Computed values

| Formula | Symmetry | Case | Functional | Remark | Result |
|---|---|---|---|---|---|
| ZrCl4 adsorbed on Si0.5Ge0.5(100)-(2×1), with one H on each dimer atom | - | coverage 0.82 per nm², intact | RPA@PBEsol//r2SCAN+rVV10 | not checked against measurements; one random arrangement of the alloy | electronic adsorption energy ΔE_ads, exothermic negative -0.46 eV |
| elementary step CNHC* + * → CNC* + H* on Ni(111) | - | - | harmonic transition-state theory on optB88-vdW//rev-vdW-DF2 | the same calculation in rev-vdW-DF2 missed its lab check on barriers | log10(k1/s⁻¹), forward step, T = 200 °C 1.1; log10(k1/s⁻¹), forward step, T = 300 °C 3.2; log10(k1/s⁻¹), forward step, T = 400 °C 4.7; log10 kb (s⁻¹ per site, unit coverages) at 300 °C 0.4 |
| amorphous InGaZnO4 | - | O atom (bonded to 2 In, 1 Ga and 1 Zn; 2.99 Å from the defect) at interstitial H (charge +1; as a hydroxyl; nearest metals Ga at 2.4 Å, Ga at 2.5 Å, Zn at 2.7 Å, Ga at 3.0 Å and Ga at 3.1 Å) | r2SCAN meta-GGA | such values missed their lab check; a learned potential made the glass | C_Q(¹⁷O) -3.44 MHz; electric-field-gradient (EFG) asymmetry η 0.37 |
| aluminum | Fm-3m, cubic | Pb_Al center | LAK + defect scattering theory | - | residual resistivity increase per at.% of defects, dilute limit 1.02 μΩ cm per at.% |